According to r2SCAN+rVV10 with HSE06 band edges, Au(110) on KLaO2(0001), lattice match 4 (remark: this method failed a lab check: a barrier's change between two metals on one substrate) has a Schottky barrier to the conduction band of 4.43 eV and a Schottky barrier to the valence band of 0.704 eV. At the r2SCAN+rVV10 with HSE06 band edges level, LaOF(100) grown on ZnSiAs2(101) shows a ΔE_v (LaOF relative to ZnSiAs2) of -2.58 eV and a ΔE_c (LaOF relative to ZnSiAs2) of 2.12 eV. According to r2SCAN+rVV10, HfN(100) grown on NbRuSb(100) has a shortest distance across the interface of 2.10 angstrom and an interface dipole potential of -1.54 eV. At the r2SCAN+rVV10 with HSE06 band edges level, LiCl(100) grown on tetragonal BaTiO3(100) shows a ΔE_v (LiCl relative to BaTiO3) of 0.0935 eV and a ΔE_c (LiCl relative to BaTiO3) of 4.70 eV.